DFT results

PrGa6 (P4/nbm) by r2SCAN => number of 5d electrons per praseodymium atom in filled states 2.3, Pr 5d-band center vs. EF (occupied states) -2.51 eV, number of 4s electrons per gallium atom in filled states 1.0, Ga 4s-band center vs. EF (occupied states) -6.72 eV, number of 4p electrons per gallium atom in filled states 2.0, Ga 4p-band center vs. EF (occupied states) -3.71 eV
Y4SnBiN (No. 63) by r2SCAN+rVV10 => number of 4d electrons per yttrium atom in filled states 1.9, Y 4d-band center vs. EF (occupied states) -2.59 eV, number of 5s electrons per tin atom in filled states 1.3, Sn 5s-band center vs. EF (occupied states) -7.76 eV, number of 5p electrons per tin atom in filled states 3.3, Sn 5p-band center vs. EF (occupied states) -2.25 eV
La2Cu3Zn5 (No. 115) by r2SCAN => number of 5d electrons per lanthanum atom in filled states 2.7, La 5d-band center vs. EF (occupied states) -2.13 eV, number of 4f electrons per lanthanum atom in filled states 0.2, La 4f-band center vs. EF (occupied states) -1.55 eV, number of 3d electrons per copper atom in filled states 9.8, Cu 3d-band center vs. EF (occupied states) -3.11 eV
Cu3Ir4O12 (No. 204) by r2SCAN+U => number of 3d electrons per copper atom in filled states 9.3, Cu 3d-band center vs. EF (occupied states) -3.83 eV, number of 5d electrons per iridium atom in filled states 6.6, Ir 5d-band center vs. EF (occupied states) -3.92 eV, number of 2p electrons per oxygen atom in filled states 4.9, O 2p-band center vs. EF (occupied states) -4.66 eV
Sc5Co4In (No. 123) by r2SCAN => number of 5p electrons per indium atom in filled states 2.5, In 5p-band center vs. EF (occupied states) -2.56 eV
TaCoAl2 (No. 123) by r2SCAN => number of 5d electrons per tantalum atom in filled states 4.2, Ta 5d-band center vs. EF (occupied states) -2.41 eV, number of 3d electrons per cobalt atom in filled states 8.1, Co 3d-band center vs. EF (occupied states) -2.01 eV, number of 3p electrons per aluminum atom in filled states 2.3, Al 3p-band center vs. EF (occupied states) -4.07 eV
Cd(BF4)F (No. 15) by r2SCAN => number of 4d electrons per cadmium atom in filled states 9.9, occupied Cd 4d band center relative to the valence band maximum -4.86 eV, number of 2p electrons per boron atom in filled states 0.8, occupied B 2p band center relative to the valence band maximum -5.39 eV, number of 2p electrons per fluorine atom in filled states 5.6, occupied F 2p band center relative to the valence band maximum -2.79 eV
CoGa2Al (No. 63) by r2SCAN => number of 3p electrons per aluminum atom in filled states 1.9, Al 3p-band center vs. EF (occupied states) -4.83 eV